Simulation summary

crystal & system & method & remark & result \\
\hline
wurtzite Ga$_{0.75}$Sc$_{0.25}$N doped with 25% Al on the cation sites & stress-free, one quasi-random Ga24Sc12Al12N48 cell, uniform polarization reversal through the layered hexagonal structure & DFT-LDA & not checked against measurements & ferroelectric switching energy barrier 196.8 meV per formula unit; ΔE(reversed − initial), same dopant site occupancy 2.0 meV per formula unit \\
wurtzite Al$_{0.67}$Sc$_{0.33}$N doped with 25% Ga on the cation sites & stress-free, one quasi-random Al20Sc16Ga12N48 cell, uniform polarization reversal through the layered hexagonal structure & HSE06 on r²SCAN+rVV10 geometries & not checked against measurements & ferroelectric switching energy barrier 138.7 meV per formula unit \\
polar orthorhombic (Pca21) ZrO2 with Sc on 12.5% of the cation sites and Ta on 12.5% of the cation sites & stress-free, one quasi-random Zr24Sc4Ta4O64 cell, lowest unconstrained path found for polarization reversal in 32 formula units & r²SCAN & not checked against measurements; the saddle is unconfirmed & ferroelectric switching energy barrier 41.5 meV per formula unit \\
wurtzite AlN with Mg on 12.5% of the cation sites and Sn on 12.5% of the cation sites & stress-free, one quasi-random Al36Mg6Sn6N48 cell, uniform polarization reversal through the layered hexagonal structure & GGA-PBEsol & not checked against measurements & ferroelectric switching energy barrier 188.5 meV per formula unit; ΔE(reversed − initial), same dopant site occupancy -6.1 meV per formula unit; ferroelectric polarization P$_s$ along c, half of the total reversal 2P_s 126.8 μC cm⁻² \\
Ga-doped polar orthorhombic Hf$_{0.5}$Zr$_{0.5}$O$_2$ (Pca2₁) with Ga on 6.25% of cation sites and charge-compensating vacancies on 1.56% of O sites & (001) film at +1% biaxial strain, one quasi-random Hf15Zr15Ga2O63 cell, uniform polarization reversal with oxygen crossing the cation planes, through Pbcm & HSE06 on r²SCAN+rVV10 geometries & not checked against measurements & ferroelectric switching energy barrier 185.7 meV per formula unit \\
B-doped polar orthorhombic HfO$_2$ (Pca2₁) with B on 12.5% of cation sites and charge-compensating vacancies on 3.12% of O sites & stress-free, one quasi-random Hf28B4O62 cell, uniform polarization reversal through the tetragonal structure & GGA-PBEsol & not checked against measurements; the tetragonal structure is no minimum here, so the path may pass by others & ferroelectric switching energy barrier 107.9 meV per formula unit; ΔE(reversed − initial), same dopant site occupancy 16.1 meV per formula unit; ferroelectric polarization P$_s$ along c, half of the total reversal 2P_s 42.4 μC cm⁻² \\
Pca2₁ HfO$_2$ with Ce on 12.5% of cation sites, the dopants filling neighbouring cation planes one after another along a & stress-free, Hf28Ce4O64 cell, uniform polarization reversal through the tetragonal structure & r²SCAN & not checked against measurements; the tetragonal structure is no minimum here, so the path may pass by others & ferroelectric switching energy barrier 63.0 meV per formula unit; ΔE(reversed − initial), same dopant site occupancy -0.1 meV per formula unit; ferroelectric polarization P$_s$ along c, half of the total reversal 2P_s 48.7 μC cm⁻² \\
polar orthorhombic (Pca21) ZrO2 with La on 3.12% of the cation sites, Gd on 3.12% of the cation sites and compensating vacancies on 1.56% of the O sites & stress-free, one quasi-random Zr30LaGdO63 cell, uniform polarization reversal through the tetragonal structure & r²SCAN+rVV10 & not checked against measurements & ferroelectric switching energy barrier 37.7 meV per formula unit; ΔE(reversed − initial), same dopant site occupancy 28.0 meV per formula unit; ferroelectric polarization P$_s$ along c, half of the total reversal 2P_s 47.3 μC cm⁻² \\
Gd-doped polar orthorhombic ZrO$_2$ (Pca2₁) with Gd on 6.25% of cation sites and charge-compensating vacancies on 1.56% of O sites & (111) film at +1% biaxial strain, one quasi-random Zr30Gd2O63 cell, lowest unconstrained path found for polarization reversal in 32 formula units & r²SCAN & not checked against measurements & ferroelectric switching energy barrier 11.2 meV per formula unit \\
ZrO$_2$:(La,Nb) in the polar Pca2₁ phase, on 12.5% and 12.5% of cation sites respectively & stress-free, one quasi-random Zr24La4Nb4O64 cell, uniform polarization reversal through the tetragonal structure & DFT-LDA & not checked against measurements; the polar phase is strongly distorted & ferroelectric switching energy barrier 8.4 meV per formula unit; ΔE(reversed − initial), same dopant site occupancy -5.0 meV per formula unit; ferroelectric polarization P$_s$ along c, half of the total reversal 2P_s 45.3 μC cm⁻² \\
wurtzite AlN doped with 16.7% La on the cation sites & (0001) film at -1% biaxial strain, one quasi-random Al40La8N48 cell, uniform polarization reversal through the layered hexagonal structure & HSE06 on r²SCAN+rVV10 geometries & not checked against measurements & ferroelectric switching energy barrier 463.4 meV per formula unit \\
wurtzite GaN doped with 8.33% La on the cation sites & (0001) film at 0% biaxial strain, one quasi-random Ga44La4N48 cell, lowest unconstrained path found for polarization reversal in 48 formula units & r²SCAN+rVV10 & not checked against measurements & ferroelectric switching energy barrier 88.3 meV per formula unit \\
Mg-doped polar orthorhombic ZrO$_2$ (Pca2₁) with Mg on 3.12% of cation sites and charge-compensating vacancies on 1.56% of O sites & (111) film at -1% biaxial strain, one quasi-random Zr31MgO63 cell, uniform polarization reversal with the polar and spacer layers swapping roles & GGA-PBEsol & not checked against measurements & ferroelectric switching energy barrier 41.8 meV per formula unit; ΔE(reversed − initial), same dopant site occupancy 23.4 meV per formula unit; ferroelectric polarization P$_s$ along c, half of the total reversal 2P_s 51.9 μC cm⁻² \\
La-doped polar orthorhombic Hf$_{0.5}$Zr$_{0.5}$O$_2$ (Pca2₁) with La on 12.5% of cation sites and charge-compensating vacancies on 3.12% of O sites & stress-free, one quasi-random Hf14Zr14La4O62 cell, lowest unconstrained path found for polarization reversal in 32 formula units & HSE06 on r²SCAN+rVV10 geometries & not checked against measurements & ferroelectric switching energy barrier 72.7 meV per formula unit \\
Zn/Si co-substituted wurtzite AlN with cation-site fractions of 16.7% Zn and 16.7% Si & stress-free, one quasi-random Al32Zn8Si8N48 cell, lowest unconstrained path found for polarization reversal in 48 formula units & r²SCAN+rVV10 & not checked against measurements & ferroelectric switching energy barrier 92.9 meV per formula unit \\
o-ZrO$_2$ (Pca2₁, polar) with 1.56% of O sites vacant and uncompensated & stress-free, Zr32O63 cell, uniform polarization reversal with oxygen crossing the cation planes, through Pbcm & DFT-LDA & not checked against measurements & ferroelectric switching energy barrier 116.8 meV per formula unit; ΔE(reversed − initial), same dopant site occupancy 0.2 meV per formula unit; ferroelectric polarization P$_s$ along c, half of the total reversal 2P_s 64.9 μC cm⁻² \\